According to r2SCAN meta-GGA, Ta6FeAlGa [P-6] (-0.5% uniaxial strain along [0001]) has a mean ε_trans of 0.207 %. According to DFT (PBEsol), Rb4BeAsP [R3m] has an electron band mass of 0.27 m₀. At the PET-MAD-S 1.6 (machine-learned potential) level, La3AsS3 [P21/m] shows a G_Hill of 29.14 GPa, a VRH-averaged elastic modulus E of 75.00 GPa, a Poisson's ratio (Voigt–Reuss–Hill average) of 0.287, a speed of sound (longitudinal, polycrystalline) of 4.501 km s⁻¹, a vt (polycrystal) of 2.461 km s⁻¹ and a Debye temperature from elastic wave velocities of 266.0 K. At the MACE-MPA-0 (machine-learned potential) level, Li4MgP2 [R-3m, No. 166] (remark: without LO-TO splitting) shows a highest optical phonon frequency at Γ of 460 cm^-1. According to r2SCAN meta-GGA, Tl2TeCl4I2 [I4/m] has a stiffness matrix element C13 of 10.77 GPa, a stiffness matrix element C33 of 28.51 GPa, a stiffness matrix element C44 of 7.29 GPa, a Poisson's ratio (Voigt–Reuss–Hill average) of 0.296, a speed of sound (longitudinal, polycrystalline) of 2.091 km s⁻¹ and a vt (polycrystal) of 1.125 km s⁻¹. At the DFT (PBEsol) level, Sn2CdBi2 [I4/mmm] shows an enthalpy of formation of 0.1 eV per atom. At the BLYP level, AgCu4NiSn2 [Pm, No. 6] (+2% equibiaxial strain in (010), other strain components zero) shows a D(E) averaged from about 0.2 eV below to about 0.2 eV above EF of 0.389 states/eV per atom. At the r2SCAN+rVV10 level, Y2Sn3Si2 [C2/m] shows a D(E) averaged from about 0.2 eV below to about 0.2 eV above EF of 0.429 states/eV per atom. According to HSE06 hybrid DFT, Ca2Sr2SiGe [P-4m2] has a calculated E_gap of 0.9 eV. At the DFT (PBEsol) level, ZrNb2Si2C5 [P3m1, No. 156] (P3m1-type order, 20% pairs of dissimilar atoms) shows a volume of 13 Å^3/atom. At the MS-PBEl level, Pb4ZnS2Se3 [R-3m, No. 166] shows a directional harmonic mean hole mass ⟨1/mh*⟩⁻¹ of 0.139 m₀. At the PET-MAD-S 1.6 (machine-learned potential) level, Ga3Al2As5 [I-4m2, No. 119] (+3% [100] uniaxial strain) shows a volume of 23 Å^3/atom.